With r2SCAN ΔSCF, we obtain for the F-Ca pair (Fᵢ–Ca_Ga) in α-gallium mononitride (charge -2, atom: F with 5 Ga at 1.99 to 2.59 Å, 1 Ca at 2.08 Å and 6 N at 2.33 to 2.56 Å, part of the defect) (remark: such values missed their lab check, which had only other elements) a F 1s XPS chemical shift vs. F on the N site (q = +2) of -4.16 eV, an initial-state component of the F 1s XPS chemical shift, referenced to fluorine substituting for nitrogen in the +2 charge state of -4.82 eV and a F 1s XPS shift due to final-state effects (referenced to fluorine substituting for nitrogen in the +2 charge state) of 0.66 eV.